r2SCAN+D3(BJ) gives Cl substituting for S (site 2 of 6) in TaMo3S6Se2 (Pm) (1 in 12) (remark: doubtful) an average DOS within approximately ±0.4 eV of the Fermi level of 0.146 states/eV per atom. GGA-PBE gives an ordered In0.25Ga0.5Al0.25P(010) slab (Cm, No. 8) (film 5.9 angstroms in thickness) a CBM depth below vacuum of 4.85 eV. PBE+D3(BJ) gives ordered Hf0.5Zr0.5STe (Pm, No. 6) a volume per atom of 25.2 Å3/atom. MS2 predicts that As substituting for Si (site 6 of 7) in Ge3Si7 (Cm) (1 in 21) (remark: doubtful: it includes the strain energy of another functional's geometry) has an energy of substitution of 0.69 eV. GGA-PBE gives the neutral point defect Vac_{Al} in 211 MAX phase AlNb2C (32 atoms per supercell) a mean radial displacement of the defect's first coordination shell (positive outward) of -0.013 Å and a max. displacement of host atoms of 0.074 Å. PBE+D3(BJ) predicts that a two-dimensional crystal of ordered GaTe0.5Se0.5 (P3m1, No. 156) (1-layer) (remark: doubtful) has a VBM depth below vacuum of 5.41 eV. GGA-PBE predicts that an ordered Ga0.5Al0.5N(100) slab (Pmn2_1, No. 31) (film 9.5 angstroms in thickness) has a theoretical bandgap of 2.31 eV. GGA-PBEsol predicts that Li substituting for Ni (next to 9 Ni and 3 Pt) in FePtNi4 (P3m1) (6.25% Li) has a lattice constant a of 2.567 Å, a length of lattice vector c of 12.19 Å, a mean distance between the dopant and its 12 nearest neighbours of 2.556 Å and a volume change per atom of 0.089 %. DFT-LDA gives a two-dimensional crystal of Al2MgH8 (P-3m1, No. 164) (2-layer-thick film) a CBM depth below vacuum of 3.50 eV. PET-OMat-S (machine-learned potential) gives ordered LiGaTe0.5Se1.5 (Fmm2, No. 42) a transverse sound velocity vt of the polycrystalline aggregate of 2.014 km/s and a θD^el of 228.0 K. GGA-PBEsol gives the point defect Mn_{Ti} in MoTiN2 (P6_3/mmc, No. 194) (1 in every 8 substituted) (remark: doubtful) an energy of substitution of 1.77 eV. MACE-MPA-0 (machine-learned potential) predicts that the neutral point defect Se_{S} (next to 2 Pd and 1 S) in PdPtSe2S2 (P-1, No. 2) (24-atom simulation cell, with respect to the elemental phases) (remark: doubtful: it includes the strain energy of another functional's geometry) has a defect formation enthalpy ΔHf of 0.07 eV. HSE predicts that a NaCl-type CdS(001) slab (film 13.6 angstroms in thickness) has a theoretical Eg^dir of 2.429 eV. Experimentally, bulk CdS (greenockite, P63mc) has a band gap of 2.4 eV. PBE+D3(BJ) predicts that ordered Ga0.5Al0.5Sb (R3m, No. 160) has a theoretical energy separation between the highest filled and lowest empty states of 0.165 eV. r²SCAN gives NiIrTi2Si2 (Pmn2_1, No. 31) a lattice constant a of 3.735 Å, a b lattice parameter of 6.219 Å, a length of lattice vector c of 7.130 Å, a ρ of 8.078 g/cm3, an average nearest-neighbor distance of 2.434 Å and a shortest interatomic contact of 2.346 Å. PBE0@PBE predicts that an Al2Se3(010) slab (Cc, No. 9) (film 13.4 angstroms in thickness) has a theoretical bandgap of 3.60 eV. When bulk Al2Se3 (α, monoclinic, Cc) is measured, the band gap is 3.1 eV. HSEsol gives Li4PbSe2I2 (P4/mmm) a theoretical largest eigenvalue gap in the neighborhood of the Fermi level of 1.558 eV and a theoretical energy separation between the highest filled and lowest empty states of 1.558 eV. PET-OMAD-S+D3(BJ) (machine-learned potential) predicts that a zinc-blende AlN(110) slab (film 9.3 angstroms in thickness) has a surface formation energy of 2.85 J/m^2. HSE06@PBE gives a two-dimensional crystal of Ga3SeS2 (C2/m, No. 12) (2-layer-thick film) a VBM depth below vacuum of 6.18 eV. r²SCAN gives Si substituting for Ga in YTi2Ga4 (I4/mmm) (1 in 16) an energy of substitution of -0.06 eV. GGA-PBEsol gives ordered Hf0.5Ti0.5NbO4 (Cm, No. 8) (remark: doubtful) an average DOS within approximately ±0.4 eV of the Fermi level of 0.201 states/eV per atom. PET-OMAD-S (machine-learned potential) gives ordered Zr0.5Ti0.5O2 (Pmc2_1, No. 26) a volume per atom of 18.4 Å3/atom. DFT-LDA gives an ordered In0.25Al0.75N(010) slab (Cm, No. 8) (film 6.4 angstroms in thickness) (remark: doubtful: it includes the strain energy of another functional's geometry) a surface formation energy of 2.03 J/m^2. DFT-LDA predicts that a neutral S-on-Zr antisite in a sheet of ZrS2 (36-atom cell) (remark: doubtful) has a VBM depth below vacuum of 6.53 eV.